{"compound": "BiS2", "space_group": "C2/m, No. 12", "system": "carriers: holes, per-atom: 0.1", "method": "DFT (r2SCAN)", "r2SCAN superconducting transition temperature at a doping of 0.1 holes per atom [K]": 6.2, "T_c (anisotropic, r2SCAN, 0.1 holes/atom) [K]": 6.6, "r2SCAN electron-phonon coupling constant λ at a doping of 0.1 holes per atom": 0.94, "logarithmic average phonon frequency ω_log at 0.1 holes per atom in r2SCAN [meV]": 8.7}
{"compound": "ordered AlAs0.5P0.5", "space_group": "I-42d, No. 122", "system": "carriers: holes, per-atom: 0.1", "method": "DFT (r2SCAN)", "r2SCAN superconducting transition temperature at a doping of 0.1 holes per atom [K]": 1.1, "T_c (anisotropic, r2SCAN, 0.1 holes/atom) [K]": 1.1, "r2SCAN electron-phonon coupling constant λ at a doping of 0.1 holes per atom": 0.44, "logarithmic average phonon frequency ω_log at 0.1 holes per atom in r2SCAN [meV]": 18.3}
{"compound": "ordered TlAgTe0.5S0.5", "space_group": "P21/m, No. 11", "system": "carriers: holes, per-atom: 0.1", "method": "DFT (r2SCAN)", "r2SCAN superconducting transition temperature at a doping of 0.1 holes per atom [K]": 1.7, "T_c (anisotropic, r2SCAN, 0.1 holes/atom) [K]": 1.7, "r2SCAN electron-phonon coupling constant λ at a doping of 0.1 holes per atom": 0.68, "logarithmic average phonon frequency ω_log at 0.1 holes per atom in r2SCAN [meV]": 4.9}
{"compound": "SrAg2SiS4", "space_group": "I222, No. 23", "system": "carriers: holes, per-atom: 0.1", "method": "DFT (r2SCAN)", "r2SCAN superconducting transition temperature at a doping of 0.1 holes per atom [K]": 0.3, "T_c (anisotropic, r2SCAN, 0.1 holes/atom) [K]": 0.4, "r2SCAN electron-phonon coupling constant λ at a doping of 0.1 holes per atom": 0.38, "logarithmic average phonon frequency ω_log at 0.1 holes per atom in r2SCAN [meV]": 9.9}
{"compound": "BeCd2ZnAs8", "space_group": "C222", "system": "carriers: holes, per-atom: 0.1", "method": "DFT (r2SCAN)", "r2SCAN superconducting transition temperature at a doping of 0.1 holes per atom [K]": 10.1, "T_c (anisotropic, r2SCAN, 0.1 holes/atom) [K]": 10.5, "r2SCAN electron-phonon coupling constant λ at a doping of 0.1 holes per atom": 1.22, "logarithmic average phonon frequency ω_log at 0.1 holes per atom in r2SCAN [meV]": 9.2}
{"compound": "Ca3Mg6Si5", "space_group": "P63/m", "system": "carriers: holes, per-atom: 0.1", "method": "DFT (r2SCAN)", "r2SCAN superconducting transition temperature at a doping of 0.1 holes per atom [K]": 9.4, "T_c (anisotropic, r2SCAN, 0.1 holes/atom) [K]": 10.5, "r2SCAN electron-phonon coupling constant λ at a doping of 0.1 holes per atom": 0.91, "logarithmic average phonon frequency ω_log at 0.1 holes per atom in r2SCAN [meV]": 14.1}
{"compound": "Rb2PdP2", "space_group": "Cmcm, No. 63", "system": "carriers: holes, per-atom: 0.1", "method": "DFT (r2SCAN)", "r2SCAN superconducting transition temperature at a doping of 0.1 holes per atom [K]": 10.4, "T_c (anisotropic, r2SCAN, 0.1 holes/atom) [K]": 11.0, "r2SCAN electron-phonon coupling constant λ at a doping of 0.1 holes per atom": 1.66, "logarithmic average phonon frequency ω_log at 0.1 holes per atom in r2SCAN [meV]": 6.5}
{"compound": "NaMo3Re3Te6Se2", "space_group": "R3, No. 146", "system": "carriers: holes, per-atom: 0.1", "method": "DFT (r2SCAN)", "r2SCAN superconducting transition temperature at a doping of 0.1 holes per atom [K]": 26.9, "T_c (anisotropic, r2SCAN, 0.1 holes/atom) [K]": 25.6, "r2SCAN electron-phonon coupling constant λ at a doping of 0.1 holes per atom": 2.44, "logarithmic average phonon frequency ω_log at 0.1 holes per atom in r2SCAN [meV]": 10.9}